DFT results

## calcium indium oxide in #227, interstitial In (In_{i})
r2SCAN with HSE06 band edges results
transition level above valence band (+1/0): 3.51 eV
transition level below conduction band (+1/0): 0.05 eV

## zinc-blende InAs in F-43m, (110) surface, ending in InAs over InAs, from the bulk band edges
r2SCAN+rVV10 results
ionization energy: 5.07 eV
experimental value: ionisation energy 5.31 eV (single crystal, (110) face, 2.5e+15 carriers per cm³, 300 K, photoelectric emission)

## barium metaantimonate in #162, interstitial H atom (H_{i}), growth conditions most conducive to defect formation
r2SCAN with HSE06 band edges results
remark: further charges may be stable
formation energy with Fermi level in mid gap: 0.07 eV

## Ta2CTeSe in P3m1
r2SCAN+rVV10 results
exfoliation energy: 28.2 meV/Å²
exfoliation energy: 55 meV/atom
layer states at Fermi level: 0.19 per eV per atom
layer band overlap: 0.36 eV
layer step in vacuum level: 0.91 eV

## Cd4Se3Te in #160, In-on-Cd substitution (InCd), under growth conditions most conducive to the defect, on the 3a site at (0, 0, 0)
r2SCAN+rVV10 with HSE06 band edges results
formation energy with Fermi level in mid gap: -0.31 eV

## chalcopyrite-ordered As2GaIn, neutral In-site vacancy (VIn), In-rich growth conditions
r2SCAN+rVV10 results
formation energy: 3.64 eV

## Gd2GeO5 in Pnma, (210) surface, ending in 3 O over 2 O, from the bulk band edges
HSE results
electron affinity: 1.90 eV

## Cl19LiNb6 in #51, Se-on-Cl substitution (SeCl), 4j site at (0.15, 0.5, 0.93), most favorable growth conditions for the defect
r2SCAN+rVV10 with HSE06 band edges results
formation energy with Fermi level in mid gap: 0.40 eV

## InNi4Tm in #216, (100) surface, terminated by a half layer of Tm over 2 Ni
r²SCAN results
surface energy: 1.82 J/m²

## Gd5O24Y11 in #1, (001) surface, terminated by GdO3 over Gd2YO3, from the bulk band edges
r²SCAN results
electron affinity: 0.52 eV

## Pb0.933Zn0.067Se in #225, chemically disordered alloy
r2SCAN+rVV10 results
mean nearest neighbour distances (Pb–Se): 3.08 Å
mean nearest neighbour distances (Zn–Se): 2.94 Å

## Ir2MnTe6 in #12, (001) surface, terminated by a half layer of Mn over Te
r²SCAN results
surface energy: 0.24 J/m²

## Ca5Ga6O14 in Cmc21, Ca on Ga's site, site 8b at 0.24 0.1 0.27
r2SCAN with HSE06 band edges results
remark: further charges may be stable
unpaired electrons (charge 0): 1
unpaired electrons (charge -1): 0.00

## CdCu2Gd2 in #127, (201) surface, terminated by Cu over Gd
r²SCAN results
moment within spheres of topmost atoms (Gd): 7.25 μB

## CrVO4-type TiPO4 in Cmcm, (110) surface, ending in P over O
r2SCAN+U results
outer atoms move out from slab middle (P): 0.16 Å

## divanadium trisulfide in #11, (10-1) surface, terminated by S over S and V
r²SCAN results
moment within spheres of topmost atoms (V): 1.42 μB